Calculated properties

[DFT-PBE] Ag₅PS₄ICl (space group Pm): energy of mixing from Ag5PS4Cl2 and Ag5PS4I2 in the Amm2 structure = -2.304 meV/atom